## LuScO₃ (No. 156)
LAK results
hole mass (harmonic mean over directions): 0.900 m_e

## rock-salt NaBr (No. 225), at 4.5 GPa
GLLB-SC results
hole mass (harmonic mean over directions): 1.007 m_e

## Al₂O₃ (No. 160), -1.2% [0001] uniaxial strain
DFT (PBEsol) results
hole mass (harmonic mean over directions): 0.777 m_e
energy relative to the unstrained cell: 1.595 meV/atom
uniaxial stress, positive in tension: -4.483 GPa

## HfZrSe₄, nanosheet
DFT (PBEsol) results
hole mass (harmonic mean over directions): 0.161 m_e

## CdZnAl₄O₈ (No. 216)
DFT (PBE) results
remark: doubtful
hole mass (harmonic mean over directions): 0.887 m_e

## LaNbO₄ (No. 115)
DFT (r2SCAN) results
hole mass (harmonic mean over directions): 6.830 m_e

## PbMgSSe (No. 160)
DFT (PBEsol) results
hole mass (harmonic mean over directions): 0.283 m_e

## NaFeSn₂O₆ (No. 15), (001) plane strained biaxially by +0.8%
DFT (r2SCAN) results
remark: not the ground state; doubtful
hole mass (harmonic mean over directions): 3.050 m_e

## In₃AlGa₂S₃Se₃ (No. 8)
r2SCAN+D3(BJ) results
hole mass (harmonic mean over directions): 0.396 m_e

## InGa₃B₂N₆ (No. 156)
optB88-vdW results
hole mass (harmonic mean over directions): 0.648 m_e

## hexagonal GaP, -1.5% equibiaxial strain in (0001), other strain components zero
DFT (PBE) results
hole mass (harmonic mean over directions): 0.258 m_e
energy relative to the unstrained cell: 5.991 meV/atom
mean in-plane stress, positive in tension: -3.173 GPa
expt.: unstrained GaP (zincblende, F-43m): hole mass = 0.5 m_e (300 K)

## Cd5S2SeTe2 (R3m)
r2SCAN+D3(BJ) results
hole mass (harmonic mean over directions): 0.232 m_e

## Hg4SbB3O10 (Cm)
PBE+D4 results
remark: doubtful
hole mass (harmonic mean over directions): 2.542 m_e

## HfSn₂TiO₈ (No. 12)
LAK results
hole mass (harmonic mean over directions): 1.724 m_e

## HfZnO₃ (No. 155), +0.75% [0001] uniaxial strain
DFT (PBEsol) results
hole mass (harmonic mean over directions): 1.637 m_e
energy relative to the unstrained cell: 0.332 meV/atom
uniaxial stress, positive in tension: 1.380 GPa

## ZrSiC₂ (No. 186)
DFT (PBE) results
hole mass (harmonic mean over directions): 0.764 m_e